First-principles data

calcium scandate (CaSc2O4) (Pnma) / r2SCAN / density: 3.93 g/cc / decomposition energy (negative if stable): -16 meV per atom / cohesive energy Ec: 6.75 eV/atom; vs observed: density 3.89 g/cm³
AcNiZn2 (Pnma) / r2SCAN / cell volume per atom: 20.7 Å3/atom
ZnTa2O6 (Pbcn) / r2SCANh (remark: without LO-TO splitting) / highest phonon wavenumber at q = 0 (without LO–TO splitting): 905 cm-1
Pd4Sn (I4/m) / r2SCAN / intrinsic resistivity at 300 K: 5.5 μΩ-cm
gamma-SrRh2As2, (001) facet / r2SCAN / WF: 1.61 eV
Zr3Ta2C5 (R-3m) / r2SCAN / intrinsic resistivity at 300 K: 23.2 μΩ-cm
Ba3Sn2N2 (P2_1/m) / PBEsol with the coupling to phonons / electronic heat capacity coefficient γel: 6.09 mJ/(mol K²)
Zn3SeS2 (Cc) / HSE06 / cell volume per atom: 21.0 Å3/atom